First-principles data

DFT-r2SCAN predicts that gallium-site lanthanum in ordered Ga0.125Al0.875N (Cm) (ordered alloy) has a unpaired electrons (charge +1) of 1 and a unpaired electrons (charge 0) of 0.0.

DFT-HSE06 predicts that zinc-site manganese in ZnInGaO4 (R3m) (remark: less sure for a partly filled d or f shell; the host's gap may be too narrow; this method missed its lab check) has a transition level above valence band (+1/0) of 2.19 eV and a transition level below conduction band (+1/0) of 0.85 eV.

rev-vdW-DF2 gives the band of the bend of SiH bonded to Ge and two Si (mixed with the bend of SiH bonded to three Si; 3 modes per cell) at the reacting site before the step SiH2Cl2(g) → SiHCl2* + H* (at two bonded surface atoms (bare Ge and bare Ge)) on otherwise H-covered Si(110) (1.3 nm² cell) (remark: not checked against measurements) an infrared intensity (per cell, field normal to the surface) of 2.6 km/mol.

RPA@PBEsol//r2SCAN+rVV10 gives H2S on C(111):H (diamond, one H per topmost C) (coverage 1.14 × 10¹⁴ cm⁻², molecular state) (remark: not checked against measurements) an adsorption energy (negative if bound) of -0.09 eV.